Computed values

Se3Te5Ti3W (P3m1) by r2SCAN+rVV10 → volume 25 Å³ per atom
face-centered cubic Ar, at 6 gigapascals by DFT (LDA) → hole mass (harmonic mean over directions) 1.239 m_e
barium aluminum tin oxide BaAl2SnO6 (P4/mmm) by DFT-r2SCAN → lattice constant a 3.801 Å, lattice constant c 7.379 Å, density 6.323 g/cm³, mean distance to the nearest neighbour 2.005 Å
Ti2Mn2Ir2AlGe (P-4m2) by DFT-r2SCAN (remark: doubtful: the run may have ended in a false, metastable or unconverged electronic or spin state) → elastic constant C11 73.58 GPa, elastic constant C12 -160.7 GPa, elastic constant C13 -73.29 GPa, elastic constant C33 -3.18 GPa